First-principles data

one H2 molecule on free-standing graphene with a ten-atom hole (two fused rings) whose 8 rim atoms each carry one H (at the transition state for passing through) was studied in r2SCAN+rVV10 (remark: within the noise), where its ν‡ along the reaction coordinate (sheet held fixed) equals 93 1/cm.